Calculated properties

1. BiO2Sc2 (I4/mmm): r2SCAN+rVV10 formation enthalpy -2.8 eV atom⁻¹
2. CdSb8As (R-3m): r2SCAN+rVV10 formation enthalpy 0.1 eV atom⁻¹
3. Mg2Hg (P-62m): DFT-r2SCAN formation enthalpy -0.2 eV atom⁻¹; vs expt.: Mg2Hg (phase not stated): formation enthalpy -79.9 kJ/mol (298 K, Knudsen effusion mass spectrometry)
4. ordered Cs0.5Rb0.5Cl (Fm-3m): DFT-r2SCAN formation enthalpy -2.2 eV atom⁻¹
5. Ho4S12Sn3 (R3c): r2SCAN+rVV10 formation enthalpy -1.4 eV atom⁻¹
6. Co2P2Sr (I4/mmm): DFT (LDA) formation enthalpy -1.0 eV atom⁻¹
7. Ag2BaP2 (I4/mmm): DFT-r2SCAN formation enthalpy -0.5 eV atom⁻¹
8. Ga5O14PbSm3 (P3): DFT-r2SCAN formation enthalpy -2.5 eV atom⁻¹
9. L12 In3Yb: DFT-r2SCAN formation enthalpy -0.5 eV atom⁻¹
10. Cs2HgTe2 (Ibam): r2SCAN+rVV10 formation enthalpy -1.0 eV atom⁻¹
11. N2PaTh (R-3m): DFT-r2SCAN formation enthalpy -1.8 eV atom⁻¹
12. CuHgIS (Pna21): DFT-HSE06 formation enthalpy -0.4 eV atom⁻¹
13. BaNiP (P63/mmc): DFT-r2SCAN formation enthalpy -0.9 eV atom⁻¹
14. LiO9ReV2 (P3m1): DFT-r2SCAN formation enthalpy -2.2 eV atom⁻¹
15. ErZn2Ga2 (I4/mmm): DFT-r2SCAN formation enthalpy -0.5 eV atom⁻¹
16. AsO2S4Sb3 (P21): r2SCAN+D4 formation enthalpy -0.6 eV atom⁻¹